Simulation summary

At the r2SCAN+rVV10 level, a neutral Se-site vacancy (V_Se) in La2HfSe5 (space group Pnma) shows a net moment change per monovacancy (ΔM_vac) of 0.00 μB.

According to r2SCAN+rVV10, AgCuZnSnS4 (space group I-4) has a total magnetic moment per atom of 0.00 μB/atom.

At the HSE level, Cd3(PO4)2 (space group P21/c) shows a calculated min. direct gap of 4.60 eV.

At the r2SCAN+U level, ZrV3O9(110) (space group Cc) shows a surface energy of 0.68 J/m².